DFT results

compound, symmetry, system, theory, remark, surface formation energy [J/m²]
barium tin sulfide BaSnS3, "Pnma, no. 62", "(010) facet, 7.9 Å film", r2SCAN+D3(BJ), -, 0.58
Fe-Co-Ni compound Fe5CoNi4, "P4/m, no. 83", "(110) facet, 7.9 Å film", r2SCAN meta-GGA, -, 2.65
W-Mo compound W5Mo3, "R32, no. 155", "(10-10) facet, 8.2 Å film", optB88-vdW, doubtful: it includes the strain energy of another functional's geometry, 3.58
francium iridium fluoride Fr3IrF6, "Fm-3m, no. 225", "(110) facet, 13.6 Å film", BEEF-vdW, doubtful: it includes the strain energy of another functional's geometry, 0.24
Ta-Co-Cu-Al compound TaCoCuAl, "F-43m, no. 216", "(110) facet, 4.2 Å film", r2SCAN meta-GGA, -, 2.19
magnesium hafnium arsenide MgHfAs2, "R3m, no. 160", "(11-20) facet, 3.8 Å film", PET-OMAD-S (machine-learned potential), -, 0.79
PdNiIn3, P-3m1, "(10-10) surface, 7.7 Å film", HSEsol, doubtful: it includes the strain energy of another functional's geometry, 1.39
neptunium iron silicide NpFe2Si2, "I4/mmm, no. 139", "(100) facet, 3.9 Å film", PBEsol+SOC, doubtful, 2.13
La-Ga-Al compound La2GaAl5, "Amm2, no. 38", "(010) facet, 13.2 Å film", N12, doubtful: it includes the strain energy of another functional's geometry, 1.34
tantalum niobium nitride TaNbN, "P2_1/m, no. 11", "(001) facet, 10.8 Å film", r2SCAN meta-GGA, -, 3.06
Au-Zn compound AuZn5, "P2_1/m, no. 11", "(010) facet, 4.0 Å film", HSE06 hybrid DFT, doubtful: it includes the strain energy of another functional's geometry, 0.96
Ir2PdSi2, P4/mbm, "(100) surface, 7.0 Å film", mBEEF, doubtful: it includes the strain energy of another functional's geometry, 2.17
gold bismuth sulfide Au5BiS4, "P-1, no. 2", "(100) facet, 12.1 Å film", PET-MAD-S 1.6 (machine-learned potential), -, 0.28
NaCd4As3, R-3m, "(11-20) surface, 6.7 Å film", DFT-LDA, doubtful: it includes the strain energy of another functional's geometry, 0.63
Mn-Fe-Ni compound MnFe5Ni4, "P4mm, no. 99", "(110) facet, 5.2 Å film", SevenNet-l3i5 (machine-learned potential), -, 1.99
Ti2N2O (010), "Cmc2_1, no. 36", 6.0 Å film, HSE06 hybrid DFT, -, 1.43
Sc-Fe-Ir-Rh compound ScFeIrRh, "F-43m, no. 216", "(110) facet, 6.5 Å film", DFT (PBEsol), -, 1.93
Zr6GeSb2, P-62m, "(10-10) surface, 19.5 Å film", r2SCAN+SOC, doubtful: it includes the strain energy of another functional's geometry, 1.57
Mg2Sc2Pt3, R-3m, "(10-11) surface, 11.6 Å film", MS1, doubtful: it includes the strain energy of another functional's geometry, 1.54
Ca3STe2 (10-10), "P6_3/mmc, no. 194", 11.0 Å film, DFT-LDA, doubtful: it includes the strain energy of another functional's geometry, 1.01
BaRhBiO6, P312, "(11-20) surface, 5.4 Å film", BEEF-vdW, doubtful: it includes the strain energy of another functional's geometry, 0.57
W2Co, I4/mcm, "(101) surface, 7.4 Å film", DFT (PBEsol), -, 3.72
alpha-RhBi2 (010), -, 13.6 Å film, DFT (PBEsol), -, 0.88
Pd-Ag-Sn compound PdAg4Sn, "C2/m, no. 12", "(110) facet, 7.6 Å film", SevenNet-0 (machine-learned potential), -, 0.78